Computed values

HSE06 run on Sc3InYN5 in Imm2 finished: formation energy per atom = -1.52 eV atom⁻¹
PET-OMat-S (machine-learned potential) run on NbMoCN in P-6m2 finished: min. optical phonon freq. at Γ (imag. as negative) = 108.9 cm^-1
r2SCAN run on Sc2MoGa5 in I4mm finished: formation energy per atom = -0.44 eV atom⁻¹
PBEsol+SOC run on Cd3Nd in Fm-3m (remark: not the ground state) finished: density of states within about 0.4 eV of the Fermi energy = 1.646 states/eV per atom, maximum local spin moment = 3.101 μB, maximum magnitude of the site-projected orbital moment = 2.465 μB
r2SCAN run on In2Al2PSb3 in R3m finished: density of states within about 0.2 eV of the Fermi energy = 0.032 states/eV per atom
HSE06 run on NaKSe in P4/nmm finished: formation energy per atom = -0.99 eV atom⁻¹
rev-vdW-DF2 run on BeS in P4/nmm (remark: without LO-TO splitting) finished: highest phonon wavenumber at q = 0 (without LO–TO splitting) = 678 cm^-1
LDA run on Ga2PbBr6 in R3 finished: calculated minimum direct energy gap = 2.289 eV
PET-OMat-S+D3(BJ) (machine-learned potential) run on Li2MgGeSe2S2 in C2 finished: G_VRH = 15.74 GPa, Young's modulus (Voigt–Reuss–Hill average) = 41.78 GPa, maximum zone-centre phonon frequency ω_max of the modelled cell = 420.2 cm^-1, mixing energy relative to Li2MgGeS4 and Li2MgGeSe4 in the I-4 structure = 4.063 meV/atom, polycrystalline Poisson's ratio ν (Hill average) = 0.328, longitudinal wave speed cL in a polycrystal = 4.404 km/s
PBEsol run on MgHgSi2As4 in I-4 finished: harmonic mean of the directional hole effective masses = 0.172 m₀, G_VRH = 29.52 GPa, Young's modulus (Voigt–Reuss–Hill average) = 76.92 GPa, C11 = 96.57 GPa, C12 = 50.69 GPa, C13 = 52.92 GPa
PBEsol run on VHfCN in I41md (remark: without LO-TO splitting) finished: highest phonon wavenumber at q = 0 (without LO–TO splitting) = 713 cm^-1
r2SCAN run on CrMn2Ni in Fm-3m, (001)-plane biaxial strain: +3.6%, cell clamped out of plane finished: magnetic moment = 3.01 μ_B/atom